First-principles data

IrCu2Zn5 intermetallic in I4/mmm, Mössbauer hyperfine parameters of 193Ir / r2SCAN / Mössbauer quadrupole splitting of iridium: -0.27 mm/s / Vzz(Ir): -1.77 ×10²¹ V/m² / quadrupole asymmetry parameter for iridium: 0.00
YSn3/InAs(110) / r2SCAN / specific interface energy γi: -0.05 J/m²
CoFeTa4O12 (cobalt iron tantalum oxide) in Cmmm / r2SCAN+U / r.m.s. amplitude of vibration of cobalt parallel to the a axis at 298 K: 0.078 Å / RMS atomic displacement (Co, b axis, 298 K): 0.074 Å / rms thermal displacement of Co atoms parallel to c at 298 K: 0.063 Å / r.m.s. amplitude of vibration of iron parallel to the a axis at 298 K: 0.075 Å / RMS atomic displacement (Fe, b axis, 298 K): 0.077 Å / rms thermal displacement of Fe atoms parallel to c at 298 K: 0.068 Å
NiCoP4O12 in C2/c, at 300 K / r2SCAN+U / median mean free path of heat-carrying phonons: 9.1 nm